Computed values

Calculations on a (001)-oriented Cu2Pd6Ge surface [C2/m] (15.4 Å thick layer) with HISS yield a density of states within about 0.2 eV of the Fermi level of 0.259 states/eV per atom.
With HSE06, we obtain for the (100) surface of NbPt6Ni2 [C2/m] (22.0 Å film) a density of states within about 0.2 eV of the Fermi level of 0.574 states/eV per atom.